Simulation summary

crystal & space group & case & method & result & measured \\
\hline
rock-salt TlBr & No. 225 & +1.2% uniaxial strain along [001] & PBEsol & density 6.632 g/cm3; average distance from each atom to its closest neighbor 3.275 angstrom; d$_{min}$(Tl–first shell) 3.275 angstrom; longest Tl bond length in the first coordination shell 3.319 angstrom; mean strain normal to the load axis -0.151 % & unstrained TlBr (CsCl type, Pm-3m): density = 7.453 g/cm³ (powder, 301 K, X-ray diffraction) \\
hexagonal WAs & No. 186 & - & PBEsol & density 12.75 g/cm3; average distance from each atom to its closest neighbor 2.531 angstrom; unit-cell parameter a 2.975 angstrom; lattice parameter c 8.797 angstrom; average of the 4 shortest interatomic distances from the As site 2.536 angstrom & - \\
stannite Cu2CdSnS4 & I-42m & - & PBEsol & density 4.865 g/cm3; average distance from each atom to its closest neighbor 2.335 angstrom; unit-cell parameter a 5.537 angstrom; lattice parameter c 10.83 angstrom; average of the 4 shortest interatomic distances from the Cd site 2.528 angstrom & density = 4.75 g/cm³ (tetragonal, experimental), a = 5.586 Å (tetragonal) \\
Mg3CdSe2Te2 & Pmmm & - & r2SCAN & density 5.162 g/cm3; average distance from each atom to its closest neighbor 2.862 angstrom; unit-cell parameter a 4.090 angstrom; lattice parameter b 5.748 angstrom; lattice parameter c 8.189 angstrom; average of the 6 shortest interatomic distances from the Cd site 2.923 angstrom & - \\